Calculated properties

formula, case, functional, remark, "Cu 2p3/2 binding energy (referenced to the Fermi level, calibrated to one measured line) [eV]", Cu 2p3/2 core-level shift with respect to the substrate line [eV]
bare Cu(100), "surface Cu atom (bonded to H and 8 Cu, and to Si of the adsorbate; 0.1 Å above the adsorbate-free surface's top heavy atom) beside reacted SiHCl3 (split into Cl2HSi (on Cu) and Cl (on Cu)), coverage 0.99 per nm²", RPBE ΔSCF on r2SCAN+rVV10 geometries, "its lab check passed, but had no case like this; other products may be lower", 933.05, 0.23